Compound, Symmetry, System, Functional, Remark, Result
FHf₂MgN₃, R3̄m, (0001) surface, band alignment in G0W0 (on r2SCAN's bands), -, G0W0 ionization potential 5.16 eV; depth of the G0W0 conduction band minimum below the vacuum level at the most stable surface 2.76 eV
(H3O)Cd(HCl)Cl2F, C2/m, (001) surface, band alignment in G0W0 (on r2SCAN's bands), -, G0W0 ionization potential 11.09 eV; depth of the G0W0 quasiparticle conduction band edge below the vacuum level 5.08 eV
F₂O₄SnTe, P4̄2₁m, (001) surface, band alignment in G0W0 (on r2SCAN's bands), -, G0W0 ionization potential 10.99 eV; depth of the G0W0 conduction band minimum below the vacuum level at the most stable surface 6.73 eV
Ti6Sn4W3MoO32, P1, (010) surface, band alignment in G0W0 (on r2SCAN's bands), a learned potential puts a cut that couldn't be used 0.32 J/m² lower, G0W0 ionization potential 8.70 eV; depth of the G0W0 conduction band minimum below the vacuum level at the most stable surface 5.00 eV
Cl₂NbS₂, C2/m, (001) surface, band alignment in G0W0 (on r2SCAN's bands), -, G0W0 ionization potential 6.58 eV; depth of the G0W0 conduction band minimum below the vacuum level at the most stable surface 3.85 eV
gallium aluminum oxide GaAl₃O₆, R3, (112̄0) surface, "G0W0@r2SCAN, with the vacuum from r2SCAN", -, G0W0 ionization potential 10.40 eV; depth of the G0W0 quasiparticle conduction band edge below the vacuum level 2.27 eV
cesium gallium aluminum telluride Cs₂GaAlTe₄, C2/c, (001) surface, band alignment in G0W0 (on r2SCAN's bands), -, G0W0 ionization potential 5.47 eV; depth of the G0W0 conduction band minimum below the vacuum level at the most stable surface 2.38 eV
B₂O₉W₂, R32, (0001) surface, band alignment in G0W0 (on r2SCAN's bands), -, G0W0 ionization potential 8.89 eV; depth of the G0W0 conduction band minimum below the vacuum level at the most stable surface 5.38 eV